Computed values

Sr2Ca2Mg2AsP3 in Cm, +1.5% shear strain between [001] and [010] by hybrid DFT (HSE06) (remark: without LO-TO splitting) -> highest Γ-point phonon frequency 344 cm-1